r²SCAN+rVV10 gives TlLi₂CsCl₄ (P4/mcc) an E_f of -1.89 eV atom⁻¹.
DFT (r2SCAN) gives AlNiCo₃Si₃ (R3) an E_f of -0.50 eV atom⁻¹.
DFT-PBE predicts that Cr₅CsTe₂S₆ (C2/m) has an E_f of -0.70 eV atom⁻¹.
DFT (r2SCAN) predicts that Er₄Ba₃O₉ (P3) has an E_f of -3.44 eV atom⁻¹.
DFT (r2SCAN) predicts that disodium tetrachloropalladate (P4/ncc) has an E_f of -1.49 eV atom⁻¹.
r²SCAN+U predicts that Mn2FeF6 (Cmmm) has an E_f of -2.81 eV atom⁻¹.
HSEsol predicts that K2NaGaAs2 (Ibam) has an E_f of -0.58 eV atom⁻¹.
DFT (r2SCAN) predicts that Al₂BaLiSi₂ (P-3m1) has an E_f of -0.35 eV atom⁻¹.